Crystal; Symmetry; System; Functional; Remark; Result
NiO; R-3m; substitutional tellurium impurity at the nickel site (TeNi), 1 in 14; HSE06; -; "net spin magnetic moment per cell 0.000 μ_B; largest atomic spin magnetic moment 1.650 μ_B"
NaH2I; P2_1/m; substitutional tellurium impurity at the iodine site (TeI), 1 in 8; SCAN+rVV10; -; "net spin magnetic moment per cell 0.999 μ_B; largest atomic spin magnetic moment 0.448 μ_B"
CsTlZn2Sb2; P-3m1; neutral Zn vacancy, 24-atom cell; PBEsol; doubtful: the moment doesn't fit the electron count, so bands are partly filled on this k-mesh; "net spin magnetic moment per cell 0.967 μ_B; largest atomic spin magnetic moment 0.086 μ_B"
BaNiO2; Cmcm; substitutional rhodium impurity at the nickel site (RhNi), 1 in 8; PBEsol; doubtful; "net spin magnetic moment per cell 0.333 μ_B; largest atomic spin magnetic moment 0.063 μ_B"
ScOCl; -; substitutional tellurium impurity at the chlorine site (TeCl) in a sheet, 1 in 8; PBEsol+SOC; -; "net spin magnetic moment per cell 0.992 μ_B; largest atomic spin magnetic moment 0.411 μ_B; maximum absolute local orbital moment 0.212 μ_B"
CaSi2O5; P-1; substitutional bismuth impurity at the silicon site (BiSi) (site 2 of 5), 1 in 8; r2SCAN; -; "net spin magnetic moment per cell 1 μ_B; largest atomic spin magnetic moment 0.160 μ_B"
Pb3O4; Pbam; substitutional bromine impurity at the lead site (BrPb) (site 2 of 2), 1 in 12; N12; -; "net spin magnetic moment per cell 0.950 μ_B; largest atomic spin magnetic moment 0.154 μ_B"
SrLa3Zn2; P4/mmm; substitutional copper impurity at the zinc site (CuZn), 1 in 8; BEEF-vdW; doubtful; net spin magnetic moment per cell 0.011 μ_B